At the r²SCAN+rVV10 level, the (111) surface of BiScS2 (C2/c) shows a surface formation energy of 0.6 J/m2.
According to r²SCAN, with faces that a learned potential relaxed and DFT didn't, Ga$_3$Ta$_5$ (I4/mcm) (face: (0 0 1)) has an energy of formation of a 5 nm nanocrystal based on surface slabs optimised with an ML potential instead of DFT of 0.012 eV/atom.
According to r2SCAN meta-GGA, Ti6SiC4 (Cmcm) has a crystal density of 4.66 g/cm³, an energy above the convex hull of competing phases of 3 meV/atom, an E$_{coh}$ of 6.70 eV/atom and a DOS at E$_F$ of 0.30 per eV per atom.
At the r²SCAN+rVV10 level, Zr$_5$Ge$_2$Sb$_2$ (Cmce) shows a crystal density of 7.36 g/cm³, an E$_{coh}$ of 5.77 eV/atom and a DOS at E$_F$ of 0.382 per eV per atom.
At the r2SCAN meta-GGA level, AlCuOSe (P4/nmm) shows a bulk modulus of 114 GPa.
According to r2SCAN meta-GGA, SnSiO$_3$ (P2/c) has a calculated band-gap energy of 2.8 eV.
At the r²SCAN+rVV10 level, RbBiO2 (C2/c) shows a crystal density of 6.62 g/cm³, an energy above the convex hull of competing phases of -26 meV/atom and an E$_{coh}$ of 3.78 eV/atom.
According to r²SCAN+rVV10, Ba3Sn2 (P43212) has a Debye velocity v$_D$ of 1.96 km/s, a maximum sound velocity over all directions of 3.28 km/s, a minimum sound velocity over all directions of 1.40 km/s, an acoustic impedance Z (polycrystal) of 17.0 MRayl and a Cahill–Watson–Pohl κ$_L$,min at T = 300 K of 0.31 W/m-K.